When NiCp2 adsorbed on α-quartz SiO2(0001) with 9.7 geminal silanols per nm² (molecularly adsorbed at 0.70 per nm²) is calculated with r2SCAN+rVV10, the maximum change in Ni–C bond length upon adsorption is 0.014 angstrom.